Simulation summary

DFT-r2SCAN run on Ca5LaCoGe5 in P2_1/m finished: E_f = -0.62 eV per atom
DFT-r2SCAN run on SrGaAlSiO6 in P2_1/c finished: E_f = -2.94 eV per atom
DFT-r2SCAN run on Ni2VPb in Cmmm finished: E_f = 0.00 eV per atom
r2SCAN+rVV10 run on LiCuCdSiSe4 in P2_1/c finished: E_f = -0.66 eV per atom
DFT-r2SCAN run on hexagonal close-packed W, without spin polarization finished: E_f = 0.57 eV per atom
DFT-r2SCAN run on Rb3Cr7O12 in C2/m finished: E_f = -2.26 eV per atom
DFT-r2SCAN run on TiTa2Sn in P4/nmm finished: E_f = -0.04 eV per atom
r2SCAN+rVV10 run on Cs5La6CuSe12 in P321 finished: E_f = -1.97 eV per atom
DFT-r2SCAN run on HfZr2C3 in C2/m finished: E_f = -1.03 eV per atom
DFT-r2SCAN run on Sm2Pt2O7 in Fd-3m finished: E_f = -2.18 eV per atom
r2SCAN+rVV10 run on CaMgSnS4 in Pnma finished: E_f = -1.41 eV per atom
DFT-r2SCAN run on TiFeCoAl in F-43m finished: E_f = -0.47 eV per atom
DFT-r2SCAN run on CuIr18O40 in Pmm2 finished: E_f = -0.86 eV per atom
DFT-r2SCAN run on WCoSi in Ama2 finished: E_f = -0.34 eV per atom
DFT-r2SCAN run on LiSr4BiTe3 in Pmmn finished: E_f = -1.66 eV per atom
r2SCAN+rVV10 run on Ag2Te in P2_12_12_1 finished: E_f = -0.07 eV per atom [experimental value: Ag2Te (orthorhombic): formation enthalpy = -36 kJ/mol (298 K)]
DFT-r2SCAN run on Sm2SnSb in R-3m finished: E_f = -1.04 eV per atom
r2SCANh run on Cu15BeB16PSe31 in P1 finished: E_f = -0.23 eV per atom
DFT-r2SCAN run on Ba2ScIr2O2 in I4/mmm finished: E_f = -1.73 eV per atom
DFT-r2SCAN run on Ti3Ir4Al in I4/mmm finished: E_f = -0.97 eV per atom
DFT-r2SCAN run on Sc7Ti22TaW3N33 in Cm finished: E_f = -1.80 eV per atom
r2SCAN+rVV10 run on SrPdF6 in R-3 finished: E_f = -2.56 eV per atom
DFT-r2SCAN run on ZrNi4Cu in F-43m finished: E_f = -0.34 eV per atom
DFT-r2SCAN run on Mg2Ti3Pt21Cu2 in R-3m finished: E_f = -0.63 eV per atom
DFT-r2SCAN run on RbLaZrO4 in P-42_1m finished: E_f = -3.31 eV per atom
DFT-r2SCAN run on MgPd4 in Cmmm finished: E_f = -0.39 eV per atom
r2SCAN+rVV10 run on In in P-6m2 finished: E_f = 0.04 eV per atom
DFT-r2SCAN run on TiRh3Al2 in Immm finished: E_f = -1.09 eV per atom
r2SCAN+rVV10 run on Ba2Ge3Si in R32 finished: E_f = -0.57 eV per atom
r2SCAN+rVV10 run on KGaSb2 in P4_2/mnm finished: E_f = -0.40 eV per atom
DFT-r2SCAN run on Ti8Co17Al7 in Fm-3m finished: E_f = -0.54 eV per atom
r2SCAN+rVV10 run on Sr6Yb2As2Te5 in R-3m finished: E_f = -1.81 eV per atom